Computed values

Within r²SCAN, the (311) surface of Ti8ON7 in Fm-3m (ending in Ti (out of 3 Ti) over Ti) is found to have a vacuum work function of 3.02 eV.
Within r2SCAN+rVV10 with HSE06 band edges, the Se vacancy in Sr5SeS4 in C2/m (in the growth regime where the defect forms most readily) (remark: further charges may be stable) is found to have an E_f(q = +2, E_F = E_VBM) of -3.83 eV, an E_f(q = +1, E_F = E_VBM) of -2.35 eV and an E_f(q = 0, E_F = E_VBM) of 0.43 eV.
the Zn4B6O12S (110) surface in I-43m (terminated by half a layer of B, with 2 O beneath, from the bulk band edges) was studied in HSE06, where its electron affinity (EA) equals 2.78 eV.
Within r²SCAN, the neutral Y vacancy in La3YIr8 in R3m (Y-rich growth conditions) is found to have an unrelaxed defect formation energy of 4.36 eV and a total moment difference (final − initial) of 0.0 Bohr magnetons.
Within PBE0, the Y-Sr pair (Y_Hf–Sr_Hf) in polar orthorhombic hafnia in Pca21 (remark: the host may rearrange around Sr_Hf(+1)) is found to have a binding energy E_b (Sr_Hf^1+ + Y_Hf^1- ⇌ (Sr_Hf–Y_Hf)^0, isolated defects minus complex) of 0.38 eV.
CuWO3F2 in P21/m was studied in r²SCAN, where its theoretical E_gap equals 1.91 eV.
CaBi2O6 in P-31m was studied in r²SCAN, where its theoretical direct band gap with SOC equals 1.88 eV.
The (100) surface of xenotime YPO4 in I41/amd (ending in O over YPO2) was studied in r²SCAN, where its surface energy γ equals 0.76 J m-2.
the SrPdSn3 (101) surface in I4mm (Sr-terminated, with Sn and Sn beneath) was studied in r²SCAN, where its vacuum work function equals 2.49 eV.
Interstitial O in ZnTa2O6 in Pbcn was studied in r2SCAN with HSE06 band edges (remark: further charges may be stable), where its no. of unpaired e⁻ (charge +3) equals 1, its no. of unpaired e⁻ (charge +1) equals 1, its no. of unpaired e⁻ (charge 0) equals 0.00 and its no. of unpaired e⁻ (charge -2) equals 0.00.
F on the S site in kesterite copper zinc tin sulfide was studied in HSE06, where its E(1+/1-) - E_VBM equals 0.86 eV and its E_CBM - E(1+/1-) equals 0.44 eV.
A Ge-on-Ca antisite in calcium metagermanate wollastonite in P-1 (2i site at (0.26, 0.43, 0.71), under the growth conditions most favorable for the defect) was studied in r2SCAN with HSE06 band edges (remark: further charges may be stable), where its midgap formation energy equals 1.34 eV.